1. orthorhombic WAl (Cmmm), constrained to the TiW lattice: PBEsol mean distance to the nearest neighbour 2.712 Å, mean distance from the Al site to its 8 nearest neighbours 2.729 Å
2. ZrCl3 (P63/mcm), -3.6% biaxial strain in the (10-10) plane, other dimensions held: PBE+D3(BJ) mean distance to the nearest neighbour 2.523 Å, shortest distance from Zr to its first shell of neighbours 2.519 Å, longest distance from Zr to its first shell of neighbours 2.527 Å